crystal  method  interfacial work of separation [J m-2]  smallest cross-interface atomic separation [Å]  interface dipole [eV]
AgGaS₂(101) [I4̄2d] on SrTiO₃(110) [Pm3̄m]  r2SCAN+rVV10  0.614  1.86  0.821